Computed values

| Crystal | Space group | Theory | Volume [Å³ per atom] |
|---|---|---|---|
| Y8In3GaO2 | Pm | PBEsol | 24.9 |